{"compound": "KBrCl2", "space_group": "R-3m", "method": "PBEsol", "ΔH_f [eV per atom]": -1.1}
{"compound": "HgMn3STe3", "space_group": "C2", "method": "PBEsol", "ΔH_f [eV per atom]": -0.1}
{"compound": "PN2Cl5", "space_group": "P1", "method": "HSE06+D3(BJ)", "ΔH_f [eV per atom]": -0.6}
{"compound": "MnTiNbAu", "space_group": "P4mm", "method": "r2SCAN", "ΔH_f [eV per atom]": -0.2}
{"compound": "Nb6Cd3Ag", "space_group": "Amm2", "method": "PBEsol", "ΔH_f [eV per atom]": 0.1}
{"compound": "AgMg2GaS4", "space_group": "I-42m", "method": "PET-OMat-S (machine-learned potential)", "ΔH_f [eV per atom]": -1.0}
{"compound": "YAgAs", "space_group": "P-6m2", "method": "r2SCAN", "ΔH_f [eV per atom]": -0.8}
{"compound": "BaNiPF", "space_group": "P4/nmm", "method": "HSE06", "ΔH_f [eV per atom]": -2.0}
{"compound": "AlPS3", "space_group": "C2/m", "method": "PBEsol+D3", "remark": "doubtful: it includes the strain energy of another functional's geometry", "ΔH_f [eV per atom]": -0.7}
{"compound": "CdPbTe2", "space_group": "R-3m", "method": "r2SCAN", "ΔH_f [eV per atom]": -0.4}
{"compound": "Ni2CuGa3", "space_group": "P-3m1", "method": "RPA@r2SCAN", "ΔH_f [eV per atom]": -0.3}
{"compound": "Al2NP", "space_group": "Cm", "method": "SCAN", "remark": "doubtful: it includes the strain energy of another functional's geometry", "ΔH_f [eV per atom]": -1.0}
{"compound": "In4CN2O", "space_group": "I-42m", "method": "SOGGA", "ΔH_f [eV per atom]": -0.1}
{"compound": "MnCo3Ni", "space_group": "Cm", "method": "LDA", "remark": "doubtful: it includes the strain energy of another functional's geometry", "ΔH_f [eV per atom]": 0.0}
{"compound": "BAl3N3P", "space_group": "Amm2", "method": "LDA", "ΔH_f [eV per atom]": -1.2}
{"compound": "RbBeCl3", "space_group": "Cmc2_1", "method": "r2SCAN+D3(BJ)", "ΔH_f [eV per atom]": -2.0}
{"compound": "SbTe5", "space_group": "P2/m", "method": "revTPSS", "remark": "doubtful: it includes the strain energy of another functional's geometry", "ΔH_f [eV per atom]": 0.0}
{"compound": "LaCu2Al3", "space_group": "P6/mmm", "method": "HSE06", "ΔH_f [eV per atom]": -0.5}
{"compound": "BaCu2Si", "space_group": "Pmmn", "method": "PBEsol", "ΔH_f [eV per atom]": -0.3}
{"compound": "HgCd3STe3", "space_group": "R3m", "method": "r2SCAN+D4", "ΔH_f [eV per atom]": -0.5}
{"compound": "CaCdOTe", "space_group": "P6_3mc", "method": "HSE06", "ΔH_f [eV per atom]": -1.5}
{"compound": "ScPtNiGa", "space_group": "P-6m2", "method": "PBEsol", "ΔH_f [eV per atom]": -0.8}
{"compound": "ZrNbBi", "space_group": "I4/mmm", "method": "TM", "ΔH_f [eV per atom]": -0.3}
{"compound": "Ca2PdCuAl4", "space_group": "Amm2", "method": "optB86b-vdW", "remark": "doubtful: it includes the strain energy of another functional's geometry", "ΔH_f [eV per atom]": -0.5}